First-principles data

compound & symmetry & case & theory & remark & result \\
\hline
Rh$_2$PtAl & I$\bar{4}$m2 & neutral rhodium vacancy (site 2 of 2), 32-atom cell & HISS & - & DOS near E$_F$ (about ±0.4 eV) 0.491 states/eV per atom \\
TaWSSe3 & P-3m1 & neutral S vacancy, 36-atom cell, from the pure elements & DFT (r2SCAN) & doubtful: it includes the strain energy of another functional's geometry & formation energy E$_f$ 3.81 eV \\
MgLa$_2$FeO$_6$ & R$\bar{3}$ & neutral iron-on-magnesium antisite defect, 40-atom cell, from the pure elements & hybrid DFT (HSE06) & doubtful: it includes the strain energy of another functional's geometry & formation energy E$_f$ 2.09 eV \\
Pb$_2$O$_3$ & R$\bar{3}$ & antimony replacing lead (6-fold site), 1 in 16 & DFT (PBEsol) & - & a 5.779 angstrom; unit cell dimension c 17.12 angstrom; mean distance between the dopant and its 6 nearest neighbours 2.023 angstrom; change in average atomic volume -1.296 % \\